Calculated properties

## KPbP (space group P63mc), (11-20) surface, 6.2 Å film
DFT (r2SCAN) results
calculated energy gap: 0.6 eV